Computed values

Ti_Ir at the Σ5 (310)[001] STGB of CsCl-type IrAl, Ir-site substitution, d = 2.1 Å from the GB plane, GB area per solute 0.85 nm² / DFT (r2SCAN) (remark: not checked against measurements) / segregation energy from substitutional solution in the IrAl bulk (negative when the solute is bound) -0.24 eV